Calculated properties

When the reaction Cu(hfac)(cod)* → Cu(CF3C(O)CC(CF3)O)(cod)* + H* on Al-terminated θ-CuAl2(001) precovered with 3.8 CH3 per nm² (1.83 nm² cell, cod: 1,5-cyclooctadiene, hfac: hexafluoroacetylacetonate) is calculated with optB88-vdW//rev-vdW-DF2 (remark: the same calculation in rev-vdW-DF2 missed its lab check on clean surfaces' barriers; the surface itself rearranges; the search may have missed a lower arrangement of the layer), the E_a,app (from the gas-phase reactant) is -1.18 eV.
We ran rev-vdW-DF2 on the reaction N2H4* → 2 NH2* on Ru(0001) precovered with 1.9 chd per nm² (1.59 nm² cell, chd: 1,3-cyclohexadiene) (remark: this method missed its lab check on clean surfaces' barriers; any barrier to entering the layer is left out) and found that its E_a,app (from the gas-phase reactant) is -0.99 eV.
When the reaction Mo(PhEt)2* → Mo(cyclo[C(CHCH3)CHCHCHCHCH])(PhEt)* + H* on Mo(321) precovered with 7.8 O per nm² (1.67 nm² cell, PhEt: ethylbenzene) is calculated with r2SCAN+rVV10//rev-vdW-DF2 (remark: the same calculation in rev-vdW-DF2 missed its lab check on clean surfaces' barriers), the E_a,app (from the gas-phase reactant) is -2.52 eV.
We ran RPBE//rev-vdW-DF2 on the reaction Ir(C2H4)2(acac)* → Ir(C2H4)2* + acac* on Ir(111) precovered with 2.5 acac per nm² (1.61 nm² cell, acac: acetylacetonate) (remark: the barrier may be far too high, as the path may not begin at the reactant's lowest pose) and found that its E_a,app (from the gas-phase reactant) is 4.70 eV.
We ran RPBE//rev-vdW-DF2 on the reaction NiCp(NO)* → Ni(NO)* + (Cp)* on Ni/Si-terminated NiSi(111) precovered with 2.6 Si per nm² (1.16 nm² cell) (remark: the path may rise further; only an estimate, as no saddle converged) and found that its E_a,app (from the gas-phase reactant) is 0.71 eV.
When the reaction Ni(CO)4* → Ni(CO)3* + CO* on Si-terminated NiSi2(111) precovered with 5.2 CH3 per nm² (1.15 nm² cell) is calculated with r2SCAN+rVV10//rev-vdW-DF2 (remark: the same calculation in rev-vdW-DF2 missed its lab check on clean surfaces' barriers; any barrier to entering the layer is left out), the E_a,app (from the gas-phase reactant) is -0.06 eV.
When the surface step SiH3CH3* → CH3* + SiH3* on Si-terminated tetragonal MoSi2(112) with a preadsorbed Br coverage of 6.5 nm⁻² (slab area 1.24 × 10⁻¹⁴ cm² per cell) is calculated with optB88-vdW//rev-vdW-DF2 (remark: the same calculation in rev-vdW-DF2 missed its lab check on clean surfaces' barriers; the layer has a lower arrangement that the search missed; the surface itself rearranges; the layer rearranges into a higher form than its reference, and a lower one may exist), the E_a,app (from the gas-phase reactant) is 2.09 eV and the change in transition-state energy from the clean surface, with both energies relative to the gas is 1.12 eV.
When the reaction Rh(EtCp)(cod)* → Rh(EtCp)* + cod* on Rh(211) (cod: 1,5-cyclooctadiene) is calculated with rev-vdW-DF2 (remark: this method missed its lab check; the barrier may be far too high, as the path may not begin at the reactant's lowest pose; DFT didn't follow the whole path), the E_a,app (from the gas-phase reactant) is -2.82 eV.
We ran rev-vdW-DF2 on RuH2(PF3)4(ads) → RuH2(PF3)3(ads) + PF3(ads) on the Al-terminated (100) surface of RuAl at a C2H5 precoverage of 4.3 nm⁻² (slab area 1.61 × 10⁻¹⁴ cm² per cell) (remark: this method missed its lab check on clean surfaces' barriers; the barrier may be too high, as the path starts above the reactants' lowest state) and found that its E_a,app (from the gas-phase reactant) is 1.01 eV.